Q: What does HSE06 give for Sc10Ga3As3 (P-62m, no. 189) (remark: doubtful: the average over energy may be far from the value at the Fermi level itself, and can even change the other way)?
A: The electronic density of states near the Fermi level (within about 0.4 eV) is 0.439 states/eV per atom.

Q: What does HSE12s give for Sr2CaAu (Pnma)?
A: The electronic density of states near the Fermi level (within about 0.4 eV) is 0.771 states/eV per atom.

Task: estimate the MS-PBEl result for a Pb dopant on a Sn site in Sr3Ru4Sn4 (I-43m, no. 217) (doped with 12.5% lead).
Answer: electronic density of states near the Fermi level (within about 0.4 eV) 0.677 states/eV per atom

Task: estimate the r²SCAN+rVV10 result for a Mo dopant on a Zr site in 1T-ZrTe2 (1/9 substitution).
Answer: electronic density of states near the Fermi level (within about 0.4 eV) 0.262 states/eV per atom, spin polarization near the Fermi level 19.13 %, total spin magnetic moment of the cell 2.663 μ_B and maximum site-projected spin moment 2.137 μ_B

Task: estimate the r²SCAN+SOC result for a Cd dopant on a Cu site in AgCu2O4 (C2/c, no. 15) (1/8 substitution).
Answer: electronic density of states near the Fermi level (within about 0.4 eV) 0.355 states/eV per atom

Q: What does r2SCAN give for a neutral Ga-on-La antisite in La2GaSb4 (P-4m2, no. 115) (supercell size: 28 atoms)?
A: The electronic density of states near the Fermi level (within about 0.4 eV) is 0.241 states/eV per atom.

Q: What does SOGGA give for Sc6IrRh3Cu2 (Cm, no. 8)?
A: The electronic density of states near the Fermi level (within about 0.4 eV) is 0.589 states/eV per atom.

Task: estimate the PBEsol result for a Zr dopant on a Hf site (site 5 of 5) in Hf5Ti2C3N4 (R3m, no. 160) (doped with 20% zirconium).
Answer: electronic density of states near the Fermi level (within about 0.4 eV) 0.274 states/eV per atom

Task: estimate the PBEsol result for K2Na3LiNi2O4 (C222) (remark: doubtful: the average over energy may be far from the value at the Fermi level itself, and can even change the other way).
Answer: electronic density of states near the Fermi level (within about 0.4 eV) 0.448 states/eV per atom

Task: estimate the revTPSS result for a neutral Ag-on-Pd antisite in Mg4RhPd2Ag (R-3m, no. 166) (supercell size: 32 atoms).
Answer: electronic density of states near the Fermi level (within about 0.4 eV) 0.401 states/eV per atom

Task: estimate the r2SCAN result for a neutral Sc-on-Pt antisite in BaSc2Pt2 (I4/mmm, no. 139) (supercell size: 25 atoms).
Answer: electronic density of states near the Fermi level (within about 0.4 eV) 0.910 states/eV per atom

Task: estimate the HISS+SOC result for Ti4TaMo3C6 (P1, no. 1).
Answer: electronic density of states near the Fermi level (within about 0.4 eV) 0.299 states/eV per atom

Task: estimate the r²SCAN+D3(BJ) result for VPd3Au12 (P4/mmm, no. 123).
Answer: electronic density of states near the Fermi level (within about 0.4 eV) 0.441 states/eV per atom, spin polarization near the Fermi level 23.63 % and maximum site-projected spin moment 2.624 μ_B

Task: estimate the HSE06 result for LaTa2Ir2 (I4/mmm, no. 139).
Answer: electronic density of states near the Fermi level (within about 0.4 eV) 0.501 states/eV per atom

Q: What does MS1 give for Si substituting for As in Cu2HfAs2 (P-3m1) (1 in 18)?
A: The electronic density of states near the Fermi level (within about 0.4 eV) is 0.177 states/eV per atom.

Task: estimate the r2SCAN result for a Zn dopant on a Pt site in MoPt4 (C2/m, no. 12) (1/24 substitution).
Answer: electronic density of states near the Fermi level (within about 0.4 eV) 0.743 states/eV per atom

Task: estimate the SCAN+rVV10 result for A15 Ta3Sn.
Answer: electronic density of states near the Fermi level (within about 0.4 eV) 0.946 states/eV per atom

Task: estimate the r2SCAN result for the neutral Hf vacancy (site 1 of 2) in VHfTaC3 (P3m1, no. 156) (supercell size: 48 atoms).
Answer: electronic density of states near the Fermi level (within about 0.4 eV) 0.274 states/eV per atom

Q: What does r2SCAN give for Ga substituting for In (site 4 of 4) in In4Au3SnBi (P3m1) (1 in 16)?
A: The electronic density of states near the Fermi level (within about 0.4 eV) is 0.340 states/eV per atom.

Task: estimate the HSE06 result for a neutral Hf-on-Sc antisite in CaScHf2N4 (Imma, no. 74) (supercell size: 32 atoms).
Answer: electronic density of states near the Fermi level (within about 0.4 eV) 0.162 states/eV per atom

Q: What does OFR2 give for Sc3Zr (Pmmn, no. 59)?
A: The electronic density of states near the Fermi level (within about 0.4 eV) is 1.510 states/eV per atom.

Task: estimate the r2SCAN result for an Au dopant on a Ni site (4-fold site) in Ni5B3 (Fmmm, no. 69) (1/20 substitution).
Answer: electronic density of states near the Fermi level (within about 0.4 eV) 0.487 states/eV per atom

Q: What does PBEsol give for Pt12Pd3Ga (P4/mmm)?
A: The electronic density of states near the Fermi level (within about 0.4 eV) is 1.251 states/eV per atom.

Q: What does r2SCAN give for an As dopant on a Pd site in A15 V3Pd (doped with 12.5% arsenic)?
A: The electronic density of states near the Fermi level (within about 0.4 eV) is 1.111 states/eV per atom.